DFT results

Formula; Space group; Functional; Lattice parameter along the a axis [Å]; Length of lattice vector b [Å]; c lattice constant [Å]; ρ [g/cc]; avg. NN distance r_NN [Å]
MgAs4O8; P-1; r²SCAN+D3(BJ); 5.695; 5.911; 6.772; 4.259; 1.839